First-principles data

LAK gives CoSiP<sub>2</sub> [C2] a DOS near E<sub>F</sub> (about ±0.4 eV) of 0.478 states/eV per atom. PBEsol gives RhCu<sub>4</sub> [C2/m] a DOS near E<sub>F</sub> (about ±0.4 eV) of 0.595 states/eV per atom and a highest zone-center phonon frequency of the computed cell of 275.8 cm-1. r2SCAN+D3(BJ) predicts that TaW3Se7Te [P3m1] has a DOS near E<sub>F</sub> (about ±0.4 eV) of 0.232 states/eV per atom. optB86b-vdW predicts that LaMn<sub>2</sub>Ge<sub>2</sub>N [Cmmm] has a DOS near E<sub>F</sub> (about ±0.4 eV) of 0.690 states/eV per atom and a largest atomic spin magnetic moment of 2.147 μB. PBEsol predicts that Ti<sub>4</sub>CuHg<sub>3</sub> [I4/mmm] has a DOS near E<sub>F</sub> (about ±0.4 eV) of 1.159 states/eV per atom, a DOS spin polarization near E<sub>F</sub> of -5.19 %, a highest zone-center phonon frequency of the computed cell of 256.1 cm-1, a largest atomic spin magnetic moment of 0.344 μB and a mixing enthalpy with respect to P4/mmm TiHg and P4/mmm TiCu of 35.96 meV atom⁻¹. optB86b-vdW gives Zr<sub>6</sub>InGa<sub>2</sub>N<sub>3</sub> [C2/m] (in the unit cell of Zr<sub>6</sub>AlGa<sub>2</sub>N<sub>3</sub>) a DOS near E<sub>F</sub> (about ±0.4 eV) of 0.393 states/eV per atom. r2SCAN+SOC predicts that Ti6C3N2 [C2/m] has a DOS near E<sub>F</sub> (about ±0.4 eV) of 0.343 states/eV per atom. PBEsol predicts that Fe<sub>3</sub>Ni<sub>3</sub>Ga<sub>2</sub> [Fmmm] (remark: doubtful: it relaxed to a cell whose proportions differ from the given one's by over 8%) has a DOS near E<sub>F</sub> (about ±0.4 eV) of 0.893 states/eV per atom, a DOS spin polarization near E<sub>F</sub> of -60.53 %, a G<sub>VRH</sub> of 67.41 GPa, an E<sub>VRH</sub> of 181.3 GPa, a highest zone-center phonon frequency of the computed cell of 301.2 cm-1 and a largest atomic spin magnetic moment of 2.469 μB. PBEsol+SOC gives magnetite (Fe3O4) [Fd-3m] (at 20 GPa) a DOS near E<sub>F</sub> (about ±0.4 eV) of 0.935 states/eV per atom and a highest atom-resolved orbital moment m<sub>L</sub> in absolute value of 0.078 μB. BEEF-vdW predicts that Ti<sub>4</sub>Bi<sub>2</sub>Sb<sub>5</sub>As [Amm2] has a DOS near E<sub>F</sub> (about ±0.4 eV) of 0.505 states/eV per atom and a mixing enthalpy with respect to Fmm2 Ti<sub>2</sub>BiSb<sub>3</sub> and Fmm2 Ti<sub>2</sub>BiAs<sub>3</sub> of 8.623 meV atom⁻¹. r2SCAN predicts that Sc<sub>2</sub>BiSbSe<sub>2</sub> [P4mm] has a DOS near E<sub>F</sub> (about ±0.4 eV) of 0.461 states/eV per atom, a highest zone-center phonon frequency of the computed cell of 234.4 cm-1 and a mixing enthalpy with respect to P4/nmm ScSbSe and P4/nmm ScBiSe of 2.630 meV atom⁻¹. LDA predicts that Ga<sub>7</sub>NSb<sub>6</sub> [R3m] has a DOS near E<sub>F</sub> (about ±0.4 eV) of 0.145 states/eV per atom.